{"compound": "InSe₃", "space_group": "P1", "system": "for T = 300 K", "method": "r2SCAN+rVV10", "lattice thermal conductivity [W/(m K)]": 1.4, "isotopically pure lattice thermal conductivity [W/(m K)]": 1.4, "lattice thermal conductivity in 100 nm grains [W/(m K)]": 1.1, "lattice thermal diffusivity [mm²/s]": 1.0, "isochoric heat capacity [MJ/(m³ K)]": 1.38, "heat capacity weighted anharmonic linewidth percent of frequency": 1.9}
{"compound": "Zn₃MnTe₄", "space_group": "P4̄3m", "system": "for T = 600 K", "method": "r2SCAN+rVV10", "lattice thermal conductivity [W/(m K)]": 5.1, "isotopically pure lattice thermal conductivity [W/(m K)]": 5.2, "lattice thermal conductivity in 100 nm grains [W/(m K)]": 2.7, "lattice thermal diffusivity [mm²/s]": 3.6, "isochoric heat capacity [MJ/(m³ K)]": 1.42, "heat capacity weighted anharmonic linewidth percent of frequency": 3.2}